Computed values

We ran GGA-PBEsol on randomly placed Ti atoms on Al sites in Al [Fm-3m] (12.0 per 100 lattice sites) and found that its typical d_NN(Ti–Ti) is 2.88 Å, its typical interatomic distance from titanium to the closest aluminum atom is 2.76 Å and its typical d_NN(Al–Al) is 2.79 Å.
When amorphous Ru65Ti35 (melt-quenched) is calculated with GGA-PBEsol (remark: one sample is partly crystalline; a learned potential made the glass), the typical distance from Ti to the nearest atom of the same element is 2.87 Å, the typical nearest-neighbor distance d_NN from Ti sites to Ru atoms is 2.48 Å and the typical distance from Ru to the nearest atom of the same element is 2.55 Å.